Computed values

At the r²SCAN level, HfPt3Zr4N2 (Fmmm) shows a cell volume per atom of 16.8 Å3/atom.

At the HSE level, Ti4MgC2P (P-6m2) shows a computed VBM–CBM gap of 0.00 eV.

According to HSE12, Ca4N2HCl (R-3m) has a computed VBM–CBM gap of 3.57 eV.

At the GGA-PBEsol level, ZnHgSe2 (Cm) (uniaxial [001] strain of +2%, laterally clamped) shows a lowest q = 0 optical phonon frequency ν_opt (minus sign if imaginary) of 21.00 cm⁻¹.

At the HSE06+D3(BJ) level, HfZrS4 (P-3m1) ((0001) biaxial strain, ε = +1.5%) shows a computed E_g (direct) of 2.302 eV.

At the GGA-PBEsol level, Mg3Sc (P63/mmc) shows an electrical resistivity at 300 K of 22.8 uOhm cm.

At the r²SCAN level, YMnFeGe2 (I-4m2) shows a density of states N(E) averaged over approximately E_F ± 0.4 eV of 0.584 states/eV per atom, a degree of spin polarisation around E_F of -26.41 % and a largest single-site spin moment (m_max) of 3.514 Bohr magnetons.

At the LDA level, MoFeCoPb (F-43m) shows a cell volume per atom of 13.9 Å3/atom.

According to r2SCAN+D3(BJ)-ATM, Mg3ZnO4 (Pm) has an ε(0) of 6.3.

At the PET-OMat-S (machine-learned potential) level, Sr2ZnGa3 (Cm) shows a lowest q = 0 optical phonon frequency ν_opt (minus sign if imaginary) of 62.73 cm⁻¹.

According to GGA-PBEsol, AlVO4 (aluminum vanadate) (F-43m) (under 3 GPa pressure) has a computed E_g (direct) of 3.688 eV.

According to MACE-MPA-0 (machine-learned potential), Mg4NbS5 (I4/m) has a C44 of 32.16 GPa, a highest zone-center phonon frequency of the computed cell of 295.9 cm⁻¹, a Poisson's ratio (Voigt–Reuss–Hill average) of 0.302, a longitudinal sound speed in the polycrystalline material of 6.364 km s⁻¹, a S-wave velocity of the polycrystalline material of 3.390 km s⁻¹ and a Debye temperature (elastic) of 433.9 K.

According to RS-DDH, CuZnCl3 (Cmc21) has a computed VBM–CBM gap of 4.10 eV.

At the r²SCAN level, InGa3As4 (Pmm2) (+1% biaxial strain in the (010) plane, other dimensions held) (remark: without LO-TO splitting) shows a maximum zone-center phonon frequency (no LO-TO splitting) of 258 cm⁻¹.

According to r²SCAN, In2BAl2N5 (R3m) (remark: without LO-TO splitting) has a maximum zone-center phonon frequency (no LO-TO splitting) of 1131 cm⁻¹.

According to r²SCAN, W8NbMo (P-1) (remark: without LO-TO splitting) has a maximum zone-center phonon frequency (no LO-TO splitting) of 276 cm⁻¹.